Calculated properties

Calculations on La3Pd4P4 in Immm, orthorhombic with r²SCAN yield a cell volume per atom of 20 Å³ per atom. With r²SCAN+U, we obtain for Rb2Cu3FeF12 in P1, triclinic an average QTAIM atomic volume of Rb of 29.4 Å3, an average QTAIM atomic volume of Cu of 8.1 Å3, an average QTAIM atomic volume of Fe of 7.1 Å3 and an average QTAIM atomic volume of F of 14.6 Å3. With r²SCAN, we obtain for Zr4Rh3Cu in Pmmm a volume-normalized absorption cross section of a small nanosphere in water (400–700 nm) of 20 μm²/μm³ and a volume-normalized absorption cross section of a small nanosphere in water (700–1350 nm) of 4.6 μm²/μm³. Calculations on MnPd3As2 in P-1, triclinic with r²SCAN yield a net spin moment of 0.0 Bohr magnetons per atom. Calculations on CoRh3 in Imm2 with r²SCAN yield an interband contribution to ε_2 at 3 eV of 18 and an interband contribution to ε_2 at 5 eV of 5.9. With HSE, we obtain for Rb2UI4Cl2 in C2/m a max abs(m) in U atomic spheres of 1.88 μ_B. Calculations on La2InTe in Pmmm, orthorhombic with r²SCAN+rVV10 yield an intensity reflection coefficient at 450 nm of 31 %, an intensity reflection coefficient at 550 nm of 36 %, an intensity reflection coefficient at 633 nm of 41 % and an intensity reflection coefficient at 650 nm of 41 %. With r²SCAN, we obtain for Ti5Sb3P in P63/mcm, hexagonal an electron occupation of the 3d subshell per titanium atom of 3.1, a Ti 3d-band center vs. E_F (occupied states) of -2.12 eV, an electron occupation of the 5s subshell per antimony atom of 1.5, a Sb 5s-band center vs. E_F (occupied states) of -10.77 eV, an electron occupation of the 5p subshell per antimony atom of 3.7 and a Sb 5p-band center vs. E_F (occupied states) of -4.24 eV. With r²SCAN+rVV10, we obtain for InSbTe2 in R3m, rhombohedral a N(E_F) of 0.048 per eV per atom. With r²SCAN, we obtain for Li5AsS4Br2 in Amm2, orthorhombic an As–S nearest-neighbor distance of 2.18 Å, a Li–S nearest-neighbor distance of 2.46 Å and a Li–Br nearest-neighbor distance of 2.47 Å. With r²SCAN, we obtain for PaSc3Ru3 in R3m, rhombohedral a wavelength of the dip in R(λ) of 460 nm and a reflectance R(λ_dip) of 51 %. Calculations on Sr2PtInO6 in P21/c, monoclinic with r²SCAN yield a Sr 4d PDOS at E_F (states/eV/Sr atom) of 0.070, a Pt 5d PDOS at E_F (states/eV/Pt atom) of 1.78, an In 5s PDOS at E_F (states/eV/In atom) of 0.025, an In 5p PDOS at E_F (states/eV/In atom) of 0.027 and an O 2p PDOS at E_F (states/eV/O atom) of 0.49.